{"compound": "PbNi6La12", "space_group": "Im-3, cubic", "method": "PBE", "computed E_CBM − E_VBM over the mesh k-points only (may exceed the true Eg, taken as 0 if below 0.1 eV) [eV]": 0.00}
{"compound": "VCuLi6F12", "space_group": "R-3, rhombohedral", "method": "PBE+U", "computed E_CBM − E_VBM over the mesh k-points only (may exceed the true Eg, taken as 0 if below 0.1 eV) [eV]": 0.00}
{"compound": "FeLi3As2O8", "space_group": "C2/c, monoclinic", "method": "PBE+U", "computed E_CBM − E_VBM over the mesh k-points only (may exceed the true Eg, taken as 0 if below 0.1 eV) [eV]": 2.52}
{"compound": "Mn4B6O15", "space_group": "P1, triclinic", "method": "r²SCAN", "computed E_CBM − E_VBM over the mesh k-points only (may exceed the true Eg, taken as 0 if below 0.1 eV) [eV]": 0.86}